Computed values

PBEsol gives Co3Ga2 (110) (No. 123) (5.9-Å-thick slab) an E_vac − EF of 4.91 eV. r²SCAN predicts that SrZn2P2 (11-20) (No. 164) (8.1-Å-thick slab) has a surface energy of 0.74 J m-2. PBEsol+DMFT gives TmNiSb (110) (No. 216) (6.6-Å-thick slab) a maximum dynamically screened moment of a d shell in the paramagnetic state of 0.084 Bohr magnetons, a maximum instantaneous local moment of a d shell of 0.965 Bohr magnetons and a quasiparticle mass renormalisation of 1.155. TASK predicts that CaMg3O8 (No. 148) has an effective mass of electrons of 1.97 m0.